DFT results

Crystal & Case & Theory & Remark & Isotropic hf interaction constant a of ⁶⁹Ga [MHz] & Dipolar hyperfine coupling T(⁶⁹Ga) (A∥ = A_iso + 2T) [MHz] \\
\hline
GaAs & titanium interstitial, charge +2, spin 1, about C3v symmetry, nucleus: Ga with 4 As at 2.38 to 2.56 Å and 1 Ti at 2.66 Å, 2.66 Å from the atom with the most spin, mean of 3 alike & r2SCAN on HSE06 geometries & the isotropic part lacks core polarization; in a test radical the isotropic part was over 25% off the all-electron value & -24.6 & 4.37 \\